{"compound": "ZrPtS4", "space_group": "P2/c", "method": "PBE+D3(BJ)", "remark": "doubtful", "mh* (harmonic average over directions) [m_0]": 0.533}
{"compound": "trigonal NbVN2", "space_group": "P3m1", "system": "-1% (0001) biaxial strain", "method": "PET-OMAD-S (machine-learned potential)", "volume per atom [A^3/atom]": 9.4}